At the PBE0-D3(BJ) level, the gas-phase reaction Si(CH3)3(N(C(CH3)(NCH3))(CH3)) → HMe-amd + Si(CH2)(CH3)2 (HMe-amd: N,N'-dimethylacetamidine) shows a magnitude of the transition state's imaginary frequency of 1131 cm-1, a C-H distance in the transition state (breaking bond) of 1.696 Å, a Si-N distance in the transition state (breaking bond) of 1.98 Å and a N-H distance in the transition state (forming bond) of 1.186 Å.

According to transition-state theory on HSE06-D3(BJ)//r2SCAN+rVV10, the reaction O-H* + MoO2Cl2 → O-MoO2Cl* + HCl on hydroxylated monoclinic ZrO2 (-111) surface with a bridging OH density of 4.5 nm⁻² (1.33 nm² cell, gas at 10 Pa) (remark: r2SCAN+rVV10 missed its lab check on sticking probabilities; a higher saddle may lie on the way; the saddle covers only part of the step) has a log10 of the reverse rate constant in s⁻¹ (250 °C) of 6.6 and a log10 of the reaction probability per collision (250 °C) of 0.0.

At the ωB97M-V//ωB97X-D3(BJ) level, the gas-phase EI fragmentation pathway GeF(OH)3 + e⁻ → Ge(OH)3 + F⁺ + 2e⁻ (remark: not checked against measurements) shows a thermochemical threshold energy at 0 K of 22.86 eV.

At the transition-state theory on ωB97M-V//r2SCAN+rVV10 level, the reaction O-H* + Ru(tmm)(CO)3 → O-Ru(CO)3(tmm·H)* (Ru(tmm)(CO)3 = tricarbonyl(trimethylenemethane)ruthenium) at a full inhibitor layer of bis(dimethylamino)dimethylsilane (bound by SiMe2(NMe2)2 + H* → SiC4H12N* + C2H7N; 2.0 per nm²), less one molecule per cell, on β-Si3N4(0001) surface with OH and NH densities of 6.0 and 6.0 nm⁻², respectively (1.50 nm² cell, gas at 10 Pa) (remark: not checked against measurements; the product can fall back, so it assumes a further step that takes 1 s; the slab has a lower form; with estimated vibrations) shows a log10 of the net rate per site in s⁻¹, ignoring competing reactions (150 °C) of -10.1, a log10 of the net rate per site in s⁻¹, ignoring competing reactions (250 °C) of -9.4 and a log10 of the net rate per site in s⁻¹, ignoring competing reactions (350 °C) of -10.1.